Simulation summary

Task: estimate the LC-ωPBE-D3(BJ)/SMD//B3LYP-D4 result for the aqueous reaction H2O2 + Si(OH)3(Ge(GeH3)3) → H2O + Si(OH)3(OGe(GeH3)3) (undissociated molecules at 1 mol/L in pure water, no explicit solvent) (remark: checked against only a few measurements).
Answer: ΔrG(25 °C) -442.4 kJ/mol

Task: estimate the r²SCAN+rVV10//rev-vdW-DF2 result for the dissociation of adsorbed CH3CH2OH to adsorbed CH3CHOH and H on Mo(110) with 2.3 preadsorbed acetylacetonate ligands per nm² (1.75 nm² cell, acac: acetylacetonate) (remark: not checked against measurements; the layer has a lower arrangement that the search missed).
Answer: reaction energy for separately adsorbed reactants and products -0.29 eV

Q: What does r²SCAN on HSE06 geometries give for Pt on Al's site in alpha-Al2O3 (R-3c) (charge -2, spin 1/2, about C1 symmetry, nucleus: Pt with 3 O at 2.01 to 2.12 Å, part of the defect and with the most spin) (remark: transition-metal guests' couplings missed their lab check; this charge is never the stable one; much of the isotropic part may be the PAW potential's error; the orbital term is left out, and may be large; in a test radical the isotropic part was over 25% off the all-electron value)?
A: The isotropic hyperfine interaction a_iso with platinum-195 is 298 MHz.

Task: estimate the r2SCAN result for yttrium-site bismuth (BiY) in C-type yttrium sesquioxide (on the Y site with 6 O neighbours at a mean 2.28 Å, net spin 1 μB at charge -1 and 0 μB at charge -2, in a metastable form at charge -1) (remark: one charge is never the lowest (negative U); the host also self-traps holes; such barriers missed their lab check, and real ones can be far lower).
Answer: Marcus activation energy for hole capture by the defect in charge state -2 1.57 eV

Task: estimate the r²SCAN+rVV10//rev-vdW-DF2 result for the elementary step CHCHCCHC* → CHCHCCC* + H* on the Al/Cu-terminated η2-CuAl(001) surface, with cell axes ordered b < c < a (remark: not checked against measurements).
Answer: reaction energy for separately adsorbed reactants and products 0.51 eV

Task: estimate the HISS result for N substituting for O near the a-SiO2/a-InGaZnO4 interface (6.3 Å into the amorphous InGaZnO4 from interface 2) (remark: one site in one model; the glass itself may hold the carrier; includes a wider rearrangement of the stack; an unsure charge correction; the same calculation in HSE06 missed its lab check).
Answer: thermodynamic charge-state transition energy (+3/+2) measured from the valence band top of amorphous InGaZnO4 2.75 eV

Task: estimate the PBEsol ΔSCF on r²SCAN+rVV10 geometries result for a surface O atom (bonded to 2 H and La; donating 2 H bonds to O; 0.5 Å above the adsorbate-free surface's top heavy atom) beside reacted acetylacetone (enol) (split into C5H7O2 (on La) and H (on O)) on La2O3(0001) (hexagonal, hydroxylated, 10.0 OH/nm²) (coverage 0.83 per nm²) (remark: its lab check passed, but had no case like this; one of several forms of this termination; the surface is metastable, as it has a lower form; the substrate's O line converged slowly; other products may be lower; a little less sure, as it converged slowly).
Answer: O 1s relative binding energy (substrate line set to zero) 3.92 eV

Q: What does PBEsol give for random substitution of cobalt by aluminum in cobalt monoaluminide (Pm-3m) (6.1 per 100 lattice sites, or 12% of the Co sites, begun with parallel moments)?
A: The average magnitude of the atomic magnetic moments is 0.05 μB and the largest absolute magnetic moment on any atom is 0.36 μB.

Q: What does PBEsol give for the band of the symmetric C-H stretch of CH3 bonded to Al (one mode per cell) at the reacting site after the step O-SiMe3* + AlMe2(OiPr) → O-AlMe(OiPr)* + SiMe4 (earlier: SiMe3(NMe2) binds at O-H and loses NMe2 as HNMe2) on alpha-cristobalite SiO2 (101) surface carrying 4.9 × 10¹⁴ single silanols/cm² (1.6 nm² cell) (remark: not checked against measurements; the product may have lower forms)?
A: The infrared intensity I⊥ (per cell, field perpendicular to the surface plane) is 1.6 km/mol.

Q: What does DD-r²SCAN give for a pair made of a gallium vacancy and gallium-site zirconium (VGa–ZrGa) in β-gallium sesquioxide (on the Ga site with 4 O neighbours at a mean 1.84 Å and the Ga site with 4 O neighbours at a mean 1.84 Å, net spin 1 μB at charge -1 and 0 μB at charge -2, in a metastable form at charge -1) (remark: it has rearranged away from the named sites; one charge is never the lowest (negative U); the host also self-traps holes; from an extrapolated curve; such barriers missed their lab check, and real ones can be far lower)?
A: The classical hole trapping barrier from configuration-coordinate potential energy curves, defect charge -2 before capture is 0.20 eV.

Q: What does PBEsol ΔSCF on r²SCAN geometries give for an N atom (bonded to 6 Ta at 2.18 to 2.29 Å; 3.2 Å from the defect's centre; 4.4 Å into the electrode from the electrode's outer plane) at an N vacancy (4.4 Å into the electrode from the electrode's outer plane) in a stack of amorphous Al2O3 layer between (001)-oriented TaN electrodes with an additional 4.8 oxygen atoms per square nanometre (remark: atoms' shifts narrowly missed their lab check; one small model of the interface; the stack has a lower, rebuilt form)?
A: The XPS binding-energy shift of N 1s from the same atom's defect-free value is -0.37 eV, the contribution of initial-state effects to the nitrogen 1s XPS shift compared with the same atom without the defect is -0.32 eV and the final-state (screening) contribution to the N 1s binding energy shift relative to the same atom in the defect-free structure is -0.05 eV.

Q: What does PBE0-D3(BJ)//ωB97X-D3(BJ) give for the gas-phase reaction Ru(C2H5)Cp(CO)2 + Si(O)(OSiH3)2 → Ru(OSi(OSiH3)2(CH2CH3))Cp(CO)2 (second reactant: a molecular model of a silanone, which is an Si=O; surface modeled: silica) (remark: not checked against measurements)?
A: The 298 K enthalpy of the transition structure for elementary step 2 of 2 on the singlet PES relative to infinitely separated reactants is -100.6 kJ/mol.

Q: What does rev-vdW-DF2 give for CH2OH(a) → CHOH(a) + H(a) on the Rh(100) facet?
A: The stretched C-H bond length in the TS geometry (bond breaking) is 1.47 Å, the magnitude of the TS imaginary frequency with the slab atoms held fixed is 618 cm-1, the net Bader charge on the adsorbate in the activated complex is -0.08 e and the zero-point vibrational energy correction to the forward reaction barrier is -0.16 eV.

Q: What does r2SCAN give for an In atom (bonded to 6 O; to 5 O without the defect; 2.84 Å from the defect) at an O vacancy holding two H (charge +2; as one H on metal and a hydroxyl; the missing O was bonded to 2 In and 1 Ga; nearest metals Ga at 1.8 Å, In at 2.0 Å, In at 2.3 Å, In at 3.2 Å and In at 3.5 Å) in amorphous In-Ga-Zn oxide (In:Ga:Zn = 10:1:1) (remark: such values missed their lab check, which had only other elements; a learned potential made the glass)?
A: The ¹¹⁵In quadrupolar coupling constant C_Q is -197 MHz and the asymmetry parameter η of the electric field gradient tensor is 0.64.

Task: estimate the PBEsol on HSE06 geometries result for Be on Al's site next to C on N's site in wurtzite AlN (P63mc) (charge -1, spin 1/2, about C3v symmetry, nucleus: Al with 4 N at 1.89 to 1.93 Å, 2.94 Å from the atom with the most spin) (remark: the isotropic part lacks core polarization).
Answer: isotropic component of the aluminum-27 hyperfine interaction 2.56 MHz and ²⁷Al anisotropic hyperfine constant b (A∥ = a + 2b) 0.54 MHz

Task: estimate the HSE06 on r²SCAN geometries result for the full screw dislocation in aluminium arsenide (F-43m) (Burgers vector 1/2⟨110⟩, line along ⟨110⟩, lowest core structure found, dipole array with cores 19 Å apart) (remark: this method missed its lab check).
Answer: topmost filled level over both cores, measured from the top of the bulk valence band, at a bulk gap of 2.09 eV 0.61 eV and lowest unoccupied level relative to the bulk VBM (over both cores, bulk band gap 2.09 eV) 1.95 eV

Task: estimate the PBEsol on HSE06 geometries result for a pair made of an interstitial fluorine atom and carbon-site chlorine (F(i)–Cl(C)) in 4H-carborundum (P63mc) (4H polytype, charge +1, spin 1/2, on the hexagonal site of C, about C1 symmetry, nucleus: C with 4 Si at 1.84 to 1.91 Å, 1.84 Å from the atom with the most spin).
Answer: isotropic ¹³C hyperfine coupling constant 21.9 MHz, ¹³C anisotropic hyperfine parameter b (A∥ = a + 2b) 1.04 MHz and Voronoi atomic spin population ρ 0.024 electrons

Task: estimate the G0W0@ωB97X-D3(BJ)//ωB97X-D3(BJ) result for gaseous AlCpH2 (name: (cyclopentadienyl)dihydridoaluminium) (remark: not checked against measurements).
Answer: IE of occupied level 2, numbered from the top with degenerate levels merged 9.7 eV, IE of occupied level 3, numbered from the top with degenerate levels merged 11.1 eV, IE of occupied level 4, numbered from the top with degenerate levels merged 12.1 eV, IE of occupied level 5, numbered from the top with degenerate levels merged 13.6 eV, IE of occupied level 6, numbered from the top with degenerate levels merged 14.3 eV and IE of occupied level 7, numbered from the top with degenerate levels merged 15.2 eV

Q: What does HSE06 on r²SCAN geometries give for an Ir atom inserted into amorphous Nb2O5 (mean over cells' lowest sites) (remark: not checked against measurements; a learned potential made the glass; a charge between them is left out, as it didn't stay on the guest)?
A: The (+/-) defect level above the top of the valence band is 3.51 eV.

Task: estimate the CCSD(T)//ωB97X-D3(BJ) result for the gas-phase ion-pair formation e⁻ + SiMe2(OEt)2 → SiMe(OEt)2⁺ + CH3⁻ + e⁻ (remark: not checked against measurements).
Answer: thermodynamic threshold (T = 0 K) 9.77 eV

Q: What does r²SCAN on r²SCAN+rVV10 geometries give for reacted AlEt3 (split into C4H10Al (on O) and C2H5 (on Zn)) on hydroxylated wurtzite ZnO(0001), with 5.6 bridging OH per nm² (coverage 0.92 per nm²) (remark: the slab has an unscreened polarization field; other products may be lower)?
A: The change in the vacuum energy level from the adsorbate-free to the adsorbate-covered surface is 1.38 eV.

Q: What does RPBE at r²SCAN's lattice give for a pair made of zirconium-site strontium and oxygen-site nitrogen (SrZr–NO) in monoclinic zirconium(IV) oxide (P21/c) (charge +3, at a 3-fold site of O, C1 symmetry, local vibrational mode: the highest of 2) (remark: its lab check passed, but had no case like this)?
A: The ω_harm is 1208 cm-1.

Q: What does PBE0-D3(BJ)/SMD//B3LYP-D4 give for the aqueous cleavage of the Y-O bond of Y(OH)2(H2O)-OY(OH)2(H2O) (a cluster model of Y2O3) by F⁻ (3 further explicit waters, etchant at 1 mol/L, a path on which the metal first binds the new group) (remark: this method missed its lab check; in ωB97M-V/SMD it lies below a neighboring minimum, so is no barrier from that side; includes the metal's uptake of water; the metal may hold too few waters; forms with a further bridge, which can be much lower, were left out)?
A: The Gibbs energy of the Y–O cleavage/H-transfer transition state TS2 at 25 °C relative to the reactants at infinite separation is -32.2 kJ/mol.

Q: What does r²SCAN+rVV10 give for the removal of one surface atom as CBr4(g) on diamond(100)-(2×1), with one H on each dimer atom, after replacing 15.8 H per nm² by Br (1.01 nm² cell) (remark: not checked against measurements; a rebuilt layer, which a real surface needn't reach; an upper bound)?
A: The lowest removal energy found among the sites, with any ligands supplied by the surface is 2.42 eV.